Computed values

With DFT (r2SCAN), we obtain for KN3 (potassium azide) (R-3m, rhombohedral) ([1-100]–[11-20] shear strain: +4.5%) a nearest-neighbor distance averaged over all atoms of 1.593 Å, a d_min(K–first shell) of 2.847 Å and a longest K bond length in the first coordination shell of 2.863 Å.
With DFT (r2SCAN), we obtain for NaCoF6 (R-3) a nearest-neighbor distance averaged over all atoms of 1.817 Å and an average distance from the Co site to its 6 nearest neighbors of 1.747 Å.
Calculations on BaMgC4 (Cmmm, orthorhombic) (using the CaMgC4 cell parameters) with DFT (r2SCAN) yield a nearest-neighbor distance averaged over all atoms of 1.602 Å and an average distance from the Ba site to its 10 nearest neighbors of 2.711 Å.
Calculations on YScCu (I4mm, tetragonal) (using the YScAg cell parameters) with DFT (r2SCAN) yield a nearest-neighbor distance averaged over all atoms of 2.912 Å and an average distance from the Cu site to its 12 nearest neighbors of 3.126 Å.
With hybrid DFT (HSE06), we obtain for Cu2AlBS4 (I-4, tetragonal) ((001) biaxial strain, ε_∥ = +1.6%, ε_⊥ = 0) a nearest-neighbor distance averaged over all atoms of 2.094 Å, a d_min(Cu–first shell) of 2.322 Å and a longest Cu bond length in the first coordination shell of 2.389 Å.
Calculations on Al5As2Sb3 (I-4m2, tetragonal) ((001) biaxial strain, ε_∥ = +2%, ε_⊥ = 0) with DFT (r2SCAN) yield a nearest-neighbor distance averaged over all atoms of 2.601 Å, a d_min(As–first shell) of 2.550 Å and a longest As bond length in the first coordination shell of 2.550 Å.
With DFT (r2SCAN), we obtain for Ru2PtNi (Cmmm, orthorhombic) ((100) biaxial strain, ε_∥ = +2.4%, ε_⊥ = 0) a nearest-neighbor distance averaged over all atoms of 2.627 Å, a d_min(Pt–first shell) of 2.627 Å and a longest Pt bond length in the first coordination shell of 2.722 Å.
Calculations on GdCuO2 (P63/mmc, hexagonal) ((0001) biaxial strain, ε_∥ = -3%, ε_⊥ = 0) with DFT (PBEsol) yield a nearest-neighbor distance averaged over all atoms of 1.897 Å, a d_min(O–first shell) of 1.775 Å and a longest O bond length in the first coordination shell of 1.775 Å.
With DFT (r2SCAN), we obtain for InGa2Zn (R-3m) (on the lattice of InGa2Al) a nearest-neighbor distance averaged over all atoms of 2.843 Å and an average distance from the Zn site to its 12 nearest neighbors of 2.924 Å.
With DFT (r2SCAN), we obtain for K3GeSe3 (C2/m) (-3.6% biaxial strain in the (010) plane, other dimensions held) a nearest-neighbor distance averaged over all atoms of 2.714 Å, a d_min(Se–first shell) of 2.352 Å and a longest Se bond length in the first coordination shell of 2.354 Å.
Calculations on H3SBr (R3m) (+3% uniaxial strain along [1-100], other dimensions held) with HSE06+D3 yield a nearest-neighbor distance averaged over all atoms of 1.554 Å, a d_min(H–first shell) of 1.380 Å and a longest H bond length in the first coordination shell of 1.387 Å.
Calculations on AgCuBr6 (R-3, rhombohedral) with DFT (r2SCAN) yield a nearest-neighbor distance averaged over all atoms of 2.508 Å, a lattice parameter along the a axis of 6.649 Å, a c-axis lattice parameter of 16.92 Å and an average distance from the Br site to its 2 nearest neighbors of 2.566 Å.
With DFT (r2SCAN), we obtain for Cs2Na2Mg4SbAs3 (I4mm, tetragonal) ((001) biaxial strain, ε_∥ = -3.6%, ε_⊥ = 0) a nearest-neighbor distance averaged over all atoms of 2.914 Å, a d_min(Mg–first shell) of 2.633 Å and a longest Mg bond length in the first coordination shell of 3.291 Å.
Calculations on BiMoN3 (Pmc21, orthorhombic) (using the YMoN3 cell parameters) with hybrid DFT (HSE06) yield a nearest-neighbor distance averaged over all atoms of 1.899 Å and an average distance from the Bi site to its 8 nearest neighbors of 2.565 Å.
With DFT (r2SCAN), we obtain for LiCaAs (P63/mmc, hexagonal) (using the LiSrAs cell parameters) a nearest-neighbor distance averaged over all atoms of 2.824 Å and an average distance from the Ca site to its 12 nearest neighbors of 3.299 Å.
With DFT (PBEsol), we obtain for PbCd3Se2S2 (C2, monoclinic) ([001]–[010] shear strain: +3%) a nearest-neighbor distance averaged over all atoms of 2.587 Å, a d_min(Cd–first shell) of 2.506 Å and a longest Cd bond length in the first coordination shell of 2.686 Å.